Simulation summary

1. CH₃CCHC(a) → CH₂CCHC(a) + H(a) on CoSi(100)-Co/Si: optB88-vdW//rev-vdW-DF2 (remark: the same calculation in rev-vdW-DF2 missed its lab check) activation barrier from the adsorbed reactant 0.83 eV
2. aqueous cleavage of the Si-F bond of Si(OSiH3)(OH)2-F (a cluster model of fluorinated SiO2) by acid hydrolysis with H3O⁺, 3 further explicit waters, etchant at 1 mol/L, associative path: PBE0-D3(BJ)/SMD//B3LYP-D4 (remark: this method missed its lab check; the change with temperature is unreliable; probably too high, as the hydronium must stay beside the bond) log10 of the Eyring rate per bond in s⁻¹ (80 °C, 1 mol/L of etchant) -3.8, log10 of the Eyring rate per bond in s⁻¹ (160 °C, 1 mol/L of etchant) -2.7
3. reduced-density amorphous InGaZnO₄ (ρ = 5.53 g cm⁻³), Ga atom (bonded to 4 O; 2.66 Å from the defect) at an O vacancy holding two H (charge 0; as two H on metals; the missing O was bonded to 2 In, 1 Ga and 1 Zn; nearest metals Ga at 1.7 Å, Zn at 2.1 Å, In at 2.5 Å, In at 2.8 Å and Ga at 2.9 Å): DFT (r2SCAN) (remark: such values missed their lab check; a learned potential made the glass) quadrupole coupling C_Q of ⁷¹Ga 15.9 MHz, field-gradient asymmetry η 0.81
4. Ge4Se3S [P-1], F on Se's site, an ordered alloy, on the 2i site with 3 Ge neighbours at a mean 2.57 Å, with the pure elements as reservoirs: hybrid DFT (HSE06) (remark: not checked against measurements) formation energy with Fermi level in mid gap -1.52 eV, most stable charge with Fermi level in mid gap 1 e, formation energy with Fermi level at valence band top (charge +1) -2.26 eV, formation energy with Fermi level at valence band top (charge -1) -0.36 eV
5. gas-phase ion-pair formation e⁻ + BMe2Br → BMeBr⁺ + CH3⁻ + e⁻: r²SCAN-D4//ωB97X-D3(BJ) (remark: not checked against measurements) thermochemical threshold energy at 0 K 10.98 eV
6. amorphous InGaZnO_x (In/Ga/Zn molar ratio 2/2/1), O atom (bonded to 1 In, 1 Ga and 1 Zn at 1.82 to 2.11 Å), defect-free, quenched sample 6: LAK on r²SCAN geometries (remark: such values missed their lab check; a learned potential made the glass) quadrupole coupling C_Q of ¹⁷O -3.01 MHz
7. Br in place of one Si atom in the top plane of the Mo/Si-terminated tetragonal MoSi2(110) surface, Br relaxes off the site: BEEF-vdW on rescaled rev-vdW-DF2 geometries (remark: the same calculation in rev-vdW-DF2 missed its lab check on pure metals) substitution energy (Br taken from gaseous HBr minus ½ H2, Si returned to solid Si) -0.58 eV, segregation energy (from the like site 4.5 Å deep, negative if this site is favored) -4.98 eV
8. OH-terminated m-HfO₂(1̄11) (terminal OH: 2.3 nm⁻², bridging OH: 2.3 nm⁻²), surface Hf atom (bonded to 6 O, and to O of the adsorbate; 1.6 Å below the adsorbate-free surface's top heavy atom) beside intact adsorbed O3, coverage 0.76 per nm²: HSE06 ΔSCF on r²SCAN+rVV10 geometries (remark: its lab check passed, but had no case like this; less sure for a transition metal in a compound) core-level Hf 4f7/2 binding-energy shift (relative to the substrate's own line) 0.48 eV
9. the (22-45)[1-100] symmetric tilt grain boundary in hcp Hf: PBEsol + spin-orbit coupling + Landauer transport (remark: the same calculation in r2SCAN missed its lab check; may depend on the cell's size) specific resistance 3.02 fΩ m², mean electron reflection probability 62.1 %, Landauer conductance per area 0.2053 ×10¹⁵ S/m²
10. NH₃* → NH₂* + H* on Cu(111): harmonic transition-state theory on rev-vdW-DF2 (remark: this method missed its lab check on barriers) log10 of the forward rate constant in s⁻¹ (200 °C) -2.7, log10 of the forward rate constant in s⁻¹ (300 °C) -0.1, log10 of the forward rate constant in s⁻¹ (400 °C) 1.8, log10 of the backward rate constant in s⁻¹ (300 °C, per site at unit coverages) 4.8, log10 of the reaction probability per collision from the gas (300 °C) -9.8
11. Al in place of one Mo atom 4.6 Å below the Mo(100) surface: rev-vdW-DF2 height of Al above the clean surface's top atoms -4.60 Å, displacement of Al from the lattice site 0.00 Å, distance from Al to the nearest Mo 2.74 Å, Bader charge of Al 0.93 e, largest displacement of a host atom 0.07 Å
12. bare RuAl(110), surface Ru atom (bonded to H, 6 Al and 4 Ru, and to C and Hf of the adsorbate; 0.2 Å above the adsorbate-free surface's top heavy atom) beside reacted HfCp(NMe2)3 (split into C11H22HfN3 (on Al and Ru) and H (on Ru)), coverage 1.00 per nm²: r²SCAN on r²SCAN+rVV10 geometries (remark: other products may be lower) Bader charge of Ru (ground state) -1.39 e, Bader charge of Ru (with the core hole, counting its charge) -1.35 e
13. Si-I, pair made of a Te substitutional and a Ge substitutional, charge +2, atom: Te with 3 Si at 2.61 to 2.62 Å and 1 Ge at 2.69 Å, part of the defect: PBEsol ΔSCF on r²SCAN geometries (remark: such values missed their lab check, which had only other elements; one k-point can split like atoms by about 0.3 eV; less sure, as charge may have moved towards the hole) core-level Te 3d binding-energy shift (relative to Te on Si's site at charge +2) -0.08 eV
14. non-crystalline In-Zn oxide of metal composition In:Zn = 1:3, O atom (bonded to 4 Zn; 3.09 Å from the defect) at an O vacancy (charge +2; the missing O was bonded to 1 In and 3 Zn; nearest metals Zn at 1.9 Å, In at 2.6 Å, Zn at 2.7 Å, Zn at 2.7 Å and Zn at 3.1 Å): DFT (r2SCAN) (remark: such values missed their lab check; a learned potential made the glass) quadrupole coupling C_Q of ¹⁷O 1.54 MHz, field-gradient asymmetry η 0.64
15. amorphous InGaZnO_x (In/Ga/Zn molar ratio 1/1/2), O atom (neighbours Zn at 1.87 Å (which has 4 O), Zn at 1.92 Å (4 O), In at 2.12 Å (5 O); 3.22 Å from the defect) at an O vacancy (charge +2; the missing O was bonded to 1 In, 1 Ga and 2 Zn; nearest metals Zn at 2.4 Å, Zn at 2.4 Å, Ga at 2.6 Å, Zn at 3.3 Å and Ga at 3.4 Å): LAK ΔSCF on r²SCAN geometries (remark: not checked against measurements; a learned potential made the glass; includes a lasting rearrangement of the glass; without the cell's charged background, about 0.2 eV higher per unit of positive charge) core-level O 1s binding-energy shift (relative to its element's mean in the defect-free film) -0.95 eV
16. β-Si₃N₄(0001) (NH₂: 6.0 nm⁻², NH: 6.0 nm⁻²), band of the symmetric C-H stretch of CH3 bonded to C (3 modes per cell) at the reacting site after the step N-H* + Hf(NEtMe)4 → N-Hf(NEtMe)3* + HNEtMe, 1.5 nm² cell: rev-vdW-DF2 (remark: such values missed their lab check in r2SCAN+rVV10; the product may have lower forms) harmonic wavenumber (intensity-weighted mean) 2931 cm-1
17. unsupported 8-cation-layer (011) slab cleaved from ferroelectric o-Hf₀.₅Zr₀.₅O₂ (Pca21), polar axis c, Hf and Zr in alternate planes, 1×2 cell, with 1 × (OH⁻ added on the positive face and H⁺ added on the negative face) per 75 Å² cell: r²SCAN+rVV10 (remark: not checked against measurements) change from the bulk in the spacing between cation layers 7 and 8 (counted from the polarization's positive face) -13.9 %
18. BaMg₂Si₂ [I4/mmm], r2SCAN structure: r²SCAN + Boltzmann transport with a constant relaxation time (remark: this method missed its lab check on Hall coefficients for a constant mean free path) ordinary weak-field Hall coefficient at 295 K (negative if electron-like) (field along a) 29.5 ×10⁻¹⁰ m³/C, ordinary weak-field Hall coefficient at 295 K (negative if electron-like) (field along c) -6.30 ×10⁻¹⁰ m³/C, ordinary weak-field Hall coefficient at 295 K (negative if electron-like) (averaged over directions) 17.6 ×10⁻¹⁰ m³/C
19. gaseous ReCl2, name: rhenium dichloride: ωB97X-D3(BJ) Re-Cl distance (center to ligand) 2.288 Å, Cl-Re-Cl angle 180 degrees
20. W [Im3̄m], N bound to a monovacancy, N next to 5 W: PBEsol on rescaled r²SCAN geometries (remark: not checked against measurements) binding energy of interstitial N to the vacancy (positive if they attract, without zero-point energy) 2.56 eV, binding energy of interstitial N to the vacancy (positive if they attract, with zero-point energy from r2SCAN) 2.57 eV
21. aqueous cleavage of the Si-O bond of Si(OH)-O at a corner of the prism Si6O9, on the edge between its two triangles, whose other corners bear H (a cluster model of SiO2) by F⁻, 3 further explicit waters, etchant at 1 mol/L, associative path: ωB97M-V/SMD//B3LYP-D4 (remark: this method missed its lab check) electronic energy of the reactant complex relative to the separated reactants -59.5 kJ/mol, electronic energy of the first transition state relative to the separated reactants (Si-F forms) -40.3 kJ/mol, electronic energy of the intermediate relative to the separated reactants (adduct) -67.7 kJ/mol, electronic energy of the second transition state relative to the separated reactants (Si-O breaks) -18.7 kJ/mol, electronic energy of the product complex relative to the separated reactants -55.0 kJ/mol
22. SiO₂ on 4H-SiC(0001) and (000-1), C atom (bonded to 1 H at 1.09 Å and 3 Si at 1.86 Å; 0.8 Å into the 4H-SiC from the interface at the C face (000-1) of 4H-SiC) in a stack: hybrid DFT (HSE06) (remark: one small model of the interface) intrinsic-atomic-orbital (IAO) charge of C (ground state) -1.00 e
23. (101) face of alpha-cristobalite SiO₂ carrying 4.9 hydroxyls per square nanometre as single silanols, C atom (in C9H17HfN2O3; bonded to H, 2 C and Hf) of the adsorbed product of the step O-Hf(C5H5)(NMe2)2* + O3 → O-Hf(NMe2)2(C5H5O3)* (earlier: HfCp(NMe2)3 binds at O-H and loses NMe2 as HNMe2), coverage 0.61 per nm²: HSE06 ΔSCF on r²SCAN+rVV10 geometries (remark: not checked against measurements; the product may have lower forms) core-level C 1s binding-energy shift (relative to C bonded to H, 2 C and Hf in gaseous HfCp(NMe2)3) -0.91 eV
24. rs-MgO, (111) film at -2% biaxial strain, space group R-3m: r²SCAN+rVV10 (remark: not checked against measurements) share of O in the valence band edge 0.98, share of O in the conduction band edge 0.51, share of Mg in the conduction band edge 0.49
25. gaseous BBrI2, name: bromodiiodoborane: r²SCAN-D4//ωB97X-D3(BJ) (remark: not checked against measurements) adiabatic ionization energy (the cation is rearranged) 9.11 eV, vertical electron affinity 0.88 eV, adiabatic electron affinity 1.33 eV, anion vertical detachment energy 2.09 eV
26. clean TiN(100) surface, C atom (bonded to H and 2 C; one of 2 alike) of intact adsorbed CoCp(CO)2, coverage 0.86 per nm²: PBEsol ΔSCF on r²SCAN+rVV10 geometries (remark: its lab check passed, but had no case like this; partly dissociated, with a bond stretched by over 18%) core-level C 1s binding energy (from the Fermi level, calibrated to one measured line) 283.94 eV
27. pyridine adsorbed on bare Ru(0001), coverage 0.99 per nm², intact: rev-vdW-DF2 shortest bond from adsorbate N to surface Ru 2.08 Å
28. gas-phase reaction Zr(MeCp)Et3 → Zr(MeCp)HEt2 + C2H4: transition-state theory on r²SCAN-D4//ωB97M-V (remark: not checked against measurements; the saddle lies below the separated products) log10 of the high-pressure rate constant in s⁻¹ (200 °C) 1.3, log10 of the high-pressure rate constant in s⁻¹ (300 °C) 3.3, log10 of the high-pressure rate constant in s⁻¹ (400 °C) 4.7
29. hexagonal GaN, K incorporated on the Ga sublattice, net spin 2 μB at charge 0 and 1 μB at charge -1: DD-r²SCAN (remark: the spin is unsure; such barriers missed their lab check, and real ones can be far lower) Marcus capture barrier (electron capture at charge 0) 0.89 eV, Marcus capture barrier (hole capture at charge -1) 0.24 eV
30. CHCHCCHCH(ads) → CHCHC(ads) + C₂H₂(ads) on NiSi₂(111) with Si termination: harmonic transition-state theory on r²SCAN+rVV10//rev-vdW-DF2 (remark: the same calculation in rev-vdW-DF2 missed its lab check on barriers) log10 of the forward rate constant in s⁻¹ (200 °C) -7.5, log10 of the forward rate constant in s⁻¹ (300 °C) -3.9, log10 of the forward rate constant in s⁻¹ (400 °C) -1.3, log10 of the backward rate constant in s⁻¹ (300 °C, per site at unit coverages) 5.2
31. layered hexagonal phase of Al₀.₇₅Sc₀.₂₅N with a gallium cation fraction of 8.33%, constrained to stay flat, clamped to the wurtzite phase's (0001) plane at 0% biaxial strain, one quasi-random Al32Sc12Ga4N48 cell: r²SCAN+rVV10 mean Bader charge of Al 2.52 e, mean Bader charge of Ga 1.70 e, mean Bader charge of Sc 1.85 e, mean Bader charge of N -2.28 e
32. m-ZrO₂, Co incorporated on the Zr sublattice, net spin 4 μB at charge -1 and 3 μB at charge -2: hybrid DFT (HSE06) mass-weighted displacement ΔQ between the charge states (-1/-2) 1.93 amu^½ Å, largest displacement of an atom between the charge states (-1/-2) 0.18 Å